Calculated properties

We ran r²SCAN on the Si vacancy at the threading edge (a-type) dislocation in SiC (P63mc) (4H polytype, Burgers vector 1/3⟨11-20⟩, line along [0001], glide plane (1-100), lowest core structure found, one defect per 10.1 Å of line) (remark: a neighbour fills the vacancy at the core or in the bulk) and found that its distance of its best site from the core's centre (charge 0) is 2.4 Å and its excess Voronoi volume of its best site in the clean core (charge 0) is 14.7 %. When the Co vacancy at the prismatic ⟨a⟩ edge dislocation in Co (P63/mmc) (Burgers vector 1/3⟨11-20⟩, line along [0001], glide plane (1-100), one defect per 8.2 Å of line) is calculated with RPBE, the distance of its best site from the core's centre is 0.7 Å and the excess Voronoi volume of its best site in the clean core is 2.1 %.